When Zr₂NiRuBi₂ in I4̄2d, tetragonal is calculated with r²SCAN, the phonon frequency ω of the mode with the highest Raman intensity is 207 1/cm, the integrated intensity of the strongest Raman line as a percentage of the total is 29, the scattering efficiency per unit path length and solid angle of the strongest Raman peak is 5800 ×10⁻⁹ per cm per sr, the Raman efficiency summed over all modes is 20000 ×10⁻⁹ per cm per sr and the average electronic dielectric constant is 19.60.
We ran r²SCAN+rVV10 and r²SCAN on Cd2ZnTe3 in Cc and found that its phonon frequency ω of the mode with the highest Raman intensity is 119 1/cm, its integrated intensity of the strongest Raman line as a percentage of the total is 29, its scattering efficiency per unit path length and solid angle of the strongest Raman peak is 160 ×10⁻⁹ per cm per sr, its Raman efficiency summed over all modes is 550 ×10⁻⁹ per cm per sr and its average electronic dielectric constant is 7.65.
When tricalcium tellurate in P2₁/c, monoclinic is calculated with r²SCAN, the phonon frequency ω of the mode with the highest Raman intensity is 721 1/cm, the integrated intensity of the strongest Raman line as a percentage of the total is 55, the scattering efficiency per unit path length and solid angle of the strongest Raman peak is 180 ×10⁻⁹ per cm per sr, the Raman efficiency summed over all modes is 330 ×10⁻⁹ per cm per sr and the average electronic dielectric constant is 3.43.
When Ba₃Mo₂O₉ in R3̄c, rhombohedral is calculated with r²SCAN, the phonon frequency ω of the mode with the highest Raman intensity is 837 1/cm, the integrated intensity of the strongest Raman line as a percentage of the total is 28, the scattering efficiency per unit path length and solid angle of the strongest Raman peak is 420 ×10⁻⁹ per cm per sr, the Raman efficiency summed over all modes is 1500 ×10⁻⁹ per cm per sr and the average electronic dielectric constant is 4.13.
When β-lithium beryllium silicate is calculated with r²SCAN, the phonon frequency ω of the mode with the highest Raman intensity is 865 1/cm, the integrated intensity of the strongest Raman line as a percentage of the total is 44, the scattering efficiency per unit path length and solid angle of the strongest Raman peak is 24 ×10⁻⁹ per cm per sr, the Raman efficiency summed over all modes is 54 ×10⁻⁹ per cm per sr and the average electronic dielectric constant is 2.67.
We ran r²SCAN+rVV10 and r²SCAN on Ca₃BiAs in Pmmn, orthorhombic and found that its phonon frequency ω of the mode with the highest Raman intensity is 240 1/cm, its integrated intensity of the strongest Raman line as a percentage of the total is 35, its scattering efficiency per unit path length and solid angle of the strongest Raman peak is 2400 ×10⁻⁹ per cm per sr, its Raman efficiency summed over all modes is 6800 ×10⁻⁹ per cm per sr and its average electronic dielectric constant is 9.16.
When Y₁₁Nb₃O₂₄ in P1, triclinic is calculated with r²SCAN, the phonon frequency ω of the mode with the highest Raman intensity is 783 1/cm, the integrated intensity of the strongest Raman line as a percentage of the total is 8, the scattering efficiency per unit path length and solid angle of the strongest Raman peak is 62 ×10⁻⁹ per cm per sr, the Raman efficiency summed over all modes is 820 ×10⁻⁹ per cm per sr and the average electronic dielectric constant is 4.27.
When Rb₂LiGaF₆ in R3̄m, rhombohedral is calculated with r²SCAN, the phonon frequency ω of the mode with the highest Raman intensity is 521 1/cm, the integrated intensity of the strongest Raman line as a percentage of the total is 41, the scattering efficiency per unit path length and solid angle of the strongest Raman peak is 13 ×10⁻⁹ per cm per sr, the Raman efficiency summed over all modes is 31 ×10⁻⁹ per cm per sr and the average electronic dielectric constant is 2.14.
When MgGeN2 in I-42d is calculated with r²SCAN, the phonon frequency ω of the mode with the highest Raman intensity is 604 1/cm, the integrated intensity of the strongest Raman line as a percentage of the total is 65, the scattering efficiency per unit path length and solid angle of the strongest Raman peak is 180 ×10⁻⁹ per cm per sr, the Raman efficiency summed over all modes is 280 ×10⁻⁹ per cm per sr and the average electronic dielectric constant is 4.72.
When strontium metatantalate in P4/mmm, tetragonal is calculated with r²SCAN, the phonon frequency ω of the mode with the highest Raman intensity is 64 1/cm, the integrated intensity of the strongest Raman line as a percentage of the total is 66, the scattering efficiency per unit path length and solid angle of the strongest Raman peak is 650 ×10⁻⁹ per cm per sr, the Raman efficiency summed over all modes is 980 ×10⁻⁹ per cm per sr and the average electronic dielectric constant is 4.71.
When Ga3Al2P3S3 in Pmm2 is calculated with r²SCAN, the phonon frequency ω of the mode with the highest Raman intensity is 141 1/cm, the integrated intensity of the strongest Raman line as a percentage of the total is 20, the scattering efficiency per unit path length and solid angle of the strongest Raman peak is 430 ×10⁻⁹ per cm per sr, the Raman efficiency summed over all modes is 2200 ×10⁻⁹ per cm per sr and the average electronic dielectric constant is 6.55.
We ran r²SCAN on Bi₆ZrO₈(PO₄)₂ in C2, monoclinic and found that its phonon frequency ω of the mode with the highest Raman intensity is 204 1/cm, its integrated intensity of the strongest Raman line as a percentage of the total is 9, its scattering efficiency per unit path length and solid angle of the strongest Raman peak is 120 ×10⁻⁹ per cm per sr, its Raman efficiency summed over all modes is 1300 ×10⁻⁹ per cm per sr and its average electronic dielectric constant is 4.68.
We ran r²SCAN on ZrO2 in P42/nmc and found that its phonon frequency ω of the mode with the highest Raman intensity is 300 1/cm, its integrated intensity of the strongest Raman line as a percentage of the total is 52, its scattering efficiency per unit path length and solid angle of the strongest Raman peak is 390 ×10⁻⁹ per cm per sr, its Raman efficiency summed over all modes is 750 ×10⁻⁹ per cm per sr and its average electronic dielectric constant is 5.07. As measured, ZrO2 (P42/nmc) has an electronic permittivity of 4.9 (tetragonal, orientation average).
We ran r²SCAN on Ca₄Al₆WO₁₆ in I4̄, tetragonal and found that its phonon frequency ω of the mode with the highest Raman intensity is 969 1/cm, its integrated intensity of the strongest Raman line as a percentage of the total is 22, its scattering efficiency per unit path length and solid angle of the strongest Raman peak is 25 ×10⁻⁹ per cm per sr, its Raman efficiency summed over all modes is 110 ×10⁻⁹ per cm per sr and its average electronic dielectric constant is 2.63.
We ran r²SCAN on trilithium niobate in Pmn2₁, orthorhombic and found that its phonon frequency ω of the mode with the highest Raman intensity is 817 1/cm, its integrated intensity of the strongest Raman line as a percentage of the total is 47, its scattering efficiency per unit path length and solid angle of the strongest Raman peak is 130 ×10⁻⁹ per cm per sr, its Raman efficiency summed over all modes is 270 ×10⁻⁹ per cm per sr and its average electronic dielectric constant is 3.07.
We ran r²SCAN+rVV10 and r²SCAN on dipotassium disulfide in P6̄2m, hexagonal and found that its phonon frequency ω of the mode with the highest Raman intensity is 461 1/cm, its integrated intensity of the strongest Raman line as a percentage of the total is 48, its scattering efficiency per unit path length and solid angle of the strongest Raman peak is 140 ×10⁻⁹ per cm per sr, its Raman efficiency summed over all modes is 300 ×10⁻⁹ per cm per sr and its average electronic dielectric constant is 3.00.
We ran r²SCAN on sulvanite-type copper tantalum sulfide in P4̄3m, cubic and found that its phonon frequency ω of the mode with the highest Raman intensity is 420 1/cm, its integrated intensity of the strongest Raman line as a percentage of the total is 47, its scattering efficiency per unit path length and solid angle of the strongest Raman peak is 1300 ×10⁻⁹ per cm per sr, its Raman efficiency summed over all modes is 2800 ×10⁻⁹ per cm per sr and its average electronic dielectric constant is 5.81.
When AlB2-type niobium diboride is calculated with r²SCAN, the phonon frequency ω of the mode with the highest Raman intensity is 801 1/cm.
When KAg₂SbS₄ in I4̄2m, tetragonal is calculated with r²SCAN+rVV10 and r²SCAN, the phonon frequency ω of the mode with the highest Raman intensity is 353 1/cm, the integrated intensity of the strongest Raman line as a percentage of the total is 59, the scattering efficiency per unit path length and solid angle of the strongest Raman peak is 12000 ×10⁻⁹ per cm per sr, the Raman efficiency summed over all modes is 20000 ×10⁻⁹ per cm per sr and the average electronic dielectric constant is 6.06.
When Ba₄Ti₁₁O₂₆ in P1, triclinic is calculated with r²SCAN, the phonon frequency ω of the mode with the highest Raman intensity is 910 1/cm, the integrated intensity of the strongest Raman line as a percentage of the total is 4, the scattering efficiency per unit path length and solid angle of the strongest Raman peak is 120 ×10⁻⁹ per cm per sr, the Raman efficiency summed over all modes is 2800 ×10⁻⁹ per cm per sr and the average electronic dielectric constant is 4.89.
When AgPN2 in I-42d is calculated with r²SCAN, the phonon frequency ω of the mode with the highest Raman intensity is 510 1/cm, the integrated intensity of the strongest Raman line as a percentage of the total is 75, the scattering efficiency per unit path length and solid angle of the strongest Raman peak is 150 ×10⁻⁹ per cm per sr, the Raman efficiency summed over all modes is 200 ×10⁻⁹ per cm per sr and the average electronic dielectric constant is 5.52.
When Zn₃In₂Se₆ in R3, rhombohedral is calculated with r²SCAN+rVV10 and r²SCAN, the phonon frequency ω of the mode with the highest Raman intensity is 133 1/cm, the integrated intensity of the strongest Raman line as a percentage of the total is 30, the scattering efficiency per unit path length and solid angle of the strongest Raman peak is 2000 ×10⁻⁹ per cm per sr, the Raman efficiency summed over all modes is 6500 ×10⁻⁹ per cm per sr and the average electronic dielectric constant is 6.70.
We ran r²SCAN on GeSiS₄ in I4̄, tetragonal and found that its phonon frequency ω of the mode with the highest Raman intensity is 304 1/cm, its integrated intensity of the strongest Raman line as a percentage of the total is 61, its scattering efficiency per unit path length and solid angle of the strongest Raman peak is 1800 ×10⁻⁹ per cm per sr, its Raman efficiency summed over all modes is 2900 ×10⁻⁹ per cm per sr and its average electronic dielectric constant is 5.15.
When GaAl₃N₄ in P4̄3m, cubic is calculated with r²SCAN, the phonon frequency ω of the mode with the highest Raman intensity is 708 1/cm, the integrated intensity of the strongest Raman line as a percentage of the total is 33, the scattering efficiency per unit path length and solid angle of the strongest Raman peak is 37 ×10⁻⁹ per cm per sr, the Raman efficiency summed over all modes is 110 ×10⁻⁹ per cm per sr and the average electronic dielectric constant is 4.53.
We ran r²SCAN on tetragonal silver indium disulfide and found that its phonon frequency ω of the mode with the highest Raman intensity is 272 1/cm, its integrated intensity of the strongest Raman line as a percentage of the total is 67, its scattering efficiency per unit path length and solid angle of the strongest Raman peak is 9400 ×10⁻⁹ per cm per sr, its Raman efficiency summed over all modes is 14000 ×10⁻⁹ per cm per sr and its average electronic dielectric constant is 6.63.
We ran r²SCAN on ZnBe₃Te₄ in P4̄3m, cubic and found that its phonon frequency ω of the mode with the highest Raman intensity is 420 1/cm, its integrated intensity of the strongest Raman line as a percentage of the total is 32, its scattering efficiency per unit path length and solid angle of the strongest Raman peak is 400 ×10⁻⁹ per cm per sr, its Raman efficiency summed over all modes is 1200 ×10⁻⁹ per cm per sr and its average electronic dielectric constant is 7.11.
We ran r²SCAN on AgAuF₆ in P312, trigonal and found that its phonon frequency ω of the mode with the highest Raman intensity is 470 1/cm, its integrated intensity of the strongest Raman line as a percentage of the total is 34, its scattering efficiency per unit path length and solid angle of the strongest Raman peak is 310000 ×10⁻⁹ per cm per sr, its Raman efficiency summed over all modes is 920000 ×10⁻⁹ per cm per sr and its average electronic dielectric constant is 9.43.
When Cu₂ZnTiS₄ in I4̄2m, tetragonal is calculated with r²SCAN, the phonon frequency ω of the mode with the highest Raman intensity is 363 1/cm, the integrated intensity of the strongest Raman line as a percentage of the total is 53, the scattering efficiency per unit path length and solid angle of the strongest Raman peak is 9900 ×10⁻⁹ per cm per sr, the Raman efficiency summed over all modes is 19000 ×10⁻⁹ per cm per sr and the average electronic dielectric constant is 9.91.
We ran r²SCAN on magnesium ditantalate in P321, trigonal and found that its phonon frequency ω of the mode with the highest Raman intensity is 682 1/cm, its integrated intensity of the strongest Raman line as a percentage of the total is 17, its scattering efficiency per unit path length and solid angle of the strongest Raman peak is 260 ×10⁻⁹ per cm per sr, its Raman efficiency summed over all modes is 1500 ×10⁻⁹ per cm per sr and its average electronic dielectric constant is 4.79.
We ran r²SCAN on barium tetragermanate in P321, trigonal and found that its phonon frequency ω of the mode with the highest Raman intensity is 539 1/cm, its integrated intensity of the strongest Raman line as a percentage of the total is 21, its scattering efficiency per unit path length and solid angle of the strongest Raman peak is 72 ×10⁻⁹ per cm per sr, its Raman efficiency summed over all modes is 340 ×10⁻⁹ per cm per sr and its average electronic dielectric constant is 3.24.
We ran r²SCAN on SnGe₂Si in I4̄2d, tetragonal and found that its phonon frequency ω of the mode with the highest Raman intensity is 386 1/cm, its integrated intensity of the strongest Raman line as a percentage of the total is 20, its scattering efficiency per unit path length and solid angle of the strongest Raman peak is 11000 ×10⁻⁹ per cm per sr, its Raman efficiency summed over all modes is 55000 ×10⁻⁹ per cm per sr and its average electronic dielectric constant is 16.16.
When DyAl₃Cl₁₂ in P3₁12, trigonal is calculated with r²SCAN+rVV10 and r²SCAN, the phonon frequency ω of the mode with the highest Raman intensity is 349 1/cm, the integrated intensity of the strongest Raman line as a percentage of the total is 16, the scattering efficiency per unit path length and solid angle of the strongest Raman peak is 34 ×10⁻⁹ per cm per sr, the Raman efficiency summed over all modes is 210 ×10⁻⁹ per cm per sr and the average electronic dielectric constant is 2.49.